First-principles data

1. tetragonal Ba₂NbTiO₆ [P4/mmm], neutral Ba vacancy, vs. pure elements, 30 atoms/cell: MACE-MPA-0 (machine-learned potential) energy of formation 2.90 eV
2. InGaSe₂, neutral In-on-Ga antisite defect in a sheet, vs. pure elements, 32 atoms/cell: TPSS (remark: doubtful: it includes the strain energy of another functional's geometry) energy of formation 0.13 eV
3. MoFe2Al [I4/mmm], neutral Al-on-Mo antisite, 32-atom cell, from the pure elements: SevenNet-l3i5 (machine-learned potential) (remark: doubtful) energy of formation -1.01 eV
4. monoclinic Sn₂PtS₃Se₃ [Cm], neutral Se vacancy (site 1 of 3), vs. pure elements, 36 atoms/cell: r2SCAN+rVV10 energy of formation 1.93 eV
5. chalcopyrite CuAlS₂ [I-42d], neutral Al-on-Cu antisite defect, vs. pure elements, 32 atoms/cell: SevenNet-0 (machine-learned potential) energy of formation 0.71 eV
6. hexagonal LuThAl₆ [P-6m2], neutral Al vacancy (12-fold site), vs. pure elements, 24 atoms/cell: r2SCAN+SOC (remark: doubtful: it includes the strain energy of another functional's geometry) energy of formation 1.72 eV
7. cubic GeTiO₄ [F-43m], neutral Ti-on-Ge antisite defect, vs. pure elements, 24 atoms/cell: GGA-PBE (remark: doubtful: it includes the strain energy of another functional's geometry) energy of formation -4.46 eV
8. Zn2GeSiN4 [Pc], neutral Si-on-Ge antisite, 32-atom cell, from the pure elements: SevenNet-l3i5 (machine-learned potential) energy of formation -2.26 eV
9. trigonal TiMoSSe₃ [P3m1], neutral Se-on-Mo antisite defect, vs. pure elements, 24 atoms/cell: PBE+D3(BJ) energy of formation 4.84 eV
10. monoclinic CoPdTe₄ [P2/m], neutral Pd vacancy, vs. pure elements, 24 atoms/cell: DFT-LDA energy of formation 1.65 eV
11. monoclinic Ti₃MoSi₂C₆ [C2], neutral Si vacancy, vs. pure elements, 36 atoms/cell: GGA-PBEsol energy of formation 3.95 eV
12. rhombohedral LaBiGa₂O₆ [R3], neutral Ga vacancy (site 2 of 2), vs. pure elements, 30 atoms/cell: GGA-PBEsol (remark: doubtful: it includes the strain energy of another functional's geometry) energy of formation 7.62 eV